First-principles data

Ti4TaAl5 (space group P4/mmm), In_Al defect (site 2 of 3), 1 out of 20 | PET-OMAD-S (machine-learned potential) | energy of substitution: 0.7 eV